{"formula": "cubic InHgCl", "sg": "F-43m", "xc": "GGA-PBEsol", "second-order elastic constant C11 [GPa]": 30.36, "second-order elastic constant C12 [GPa]": 20.60, "second-order elastic constant C44 [GPa]": -0.94}
{"formula": "monoclinic BiSbSTeSe", "sg": "Cm", "xc": "SevenNet-0+D3(BJ) (machine-learned potential)", "cell volume per atom [Å^3/atom]": 28.4}
{"formula": "orthorhombic Al3BP4", "sg": "Amm2", "case": "in the unit cell of Ga3BP4", "xc": "SG4", "calculated smallest direct gap [eV]": 0.849}
{"formula": "tetragonal RhZrZn", "sg": "P4/nmm", "xc": "HSEsol", "cell volume per atom [Å^3/atom]": 15.9}
{"formula": "Mo3B2", "sg": "P4/mbm", "xc": "r²SCAN", "cell volume per atom [Å^3/atom]": 11.4}
{"formula": "Hf2GeN4", "sg": "P-3m1", "xc": "r²SCAN", "theoretical density [g/cm^3]": 8.411, "mean nearest-neighbour distance [Å]": 1.922, "length of lattice vector a [Å]": 3.535, "c lattice constant [Å]": 8.858, "average nearest-neighbor distance at the 2-coordinate Ge site [Å]": 1.690}
{"formula": "monoclinic HgAg2SiSe3Te", "sg": "Cm", "xc": "r²SCAN", "calculated electronic band gap [eV]": 0.25}
{"formula": "Ga3AlN4", "sg": "P-43m", "case": "+1.6% uniaxial strain along [001]", "xc": "PBEsol on HSE06 bands + SOC", "spherically averaged electron mobility μn (300 K) [cm²/(V s)]": 1356, "μn (∥ stress, 300 K) [cm²/(V s)]": 1359, "electron mobility μe at 300 K averaged over directions normal to the stress axis [cm²/(V s)]": 1354, "μh (300 K, directional average) [cm²/(V s)]": 69.02, "longitudinal hole mobility μh (along the stress, T = 300 K) [cm²/(V s)]": 57.79, "300 K mobility of holes averaged over directions perpendicular to the stress [cm²/(V s)]": 74.63, "experiment": "Al0.25Ga0.75N (alloy, amorphous): electron mobility 63.1 cm²/(V s) (film, 4.6e+10 carriers per cm³, Hall mobility, undoped, pulsed laser deposited)"}
{"formula": "Y2Sc2AlN5", "sg": "Immm", "xc": "r²SCAN", "formation energy from the elements [eV/atom]": -1.74}
{"formula": "Cu2ZnGeTe4", "sg": "I-42m", "case": "-1.5% uniaxial strain along [110]", "xc": "GGA-PBEsol", "remark": "without LO-TO splitting", "maximum zone-center phonon frequency (no LO-TO splitting) [cm-1]": 223}
{"formula": "Zn6S5O", "sg": "Pm", "xc": "GGA-PBEsol", "aggregate compressional wave velocity VP [km s⁻¹]": 5.421, "shear sound speed (polycrystalline) [km s⁻¹]": 2.786, "ΘD (elastic) [K]": 355.6}
{"formula": "Ba4PI2Br3", "sg": "Cm", "xc": "r²SCAN", "cell volume per atom [Å^3/atom]": 43.2}
{"formula": "tetragonal Zr2N", "sg": "P42/mnm", "xc": "r²SCAN", "second-order elastic constant C33 [GPa]": 381.9, "second-order elastic constant C44 [GPa]": 128.3, "polycrystalline Poisson's ratio ν (Hill average)": 0.309}
{"formula": "monoclinic Ni5CoRu4", "sg": "P2/m", "xc": "HSEsol", "calculated electronic band gap [eV]": 0.00}
{"formula": "hexagonal CdRbCl3", "sg": "P63/mmc", "case": "under biaxial strain of +1.5% in the (10-10) plane", "xc": "PET-OMat-S (machine-learned potential)", "E(ε) − E(0) [meV per atom]": 1.209, "mean in-plane stress σ∥ (positive = tensile) [GPa]": 0.404}
{"formula": "hexagonal GaZr4GeC2", "sg": "P-6m2", "case": "in the unit cell of Zr4GaSnC2", "xc": "GGA-PBEsol", "mean nearest-neighbour distance [Å]": 2.474, "average nearest-neighbor distance at the 12-coordinate Ge site [Å]": 3.140}